Calculated properties

Calculations on an O vacancy near the interface of SiO2 on Si0.75Ge0.25(001) strained to Si (5.7 Å into the amorphous SiO2 from interface 1, total charge 0, reaction: Si-Si + HCl → Si-Cl + H-Si) with DFT-HSE06 (remark: one path at one site in one model; an end point may not be fully relaxed; may include a change elsewhere in the stack; more than one step, with one saddle converged; not checked against measurements) yield an energy of the transition state with respect to the neutral site plus free HCl of 1.71 eV.